Computed values

[r2SCAN+rVV10 with HSE06 band edges] 2H-MoS2 in No. 194, tin at the sulfur position (Sn_S), best-case growth conditions for incorporation, μ_Sn = 0 eV and μ_S = -1.49 eV with the elemental standard states as zero (remark: not converged with the cell's size; the defect may not keep this charge in a larger cell; not checked against measurements): defect formation energy at the valence band maximum (q = +2) = 1.73 eV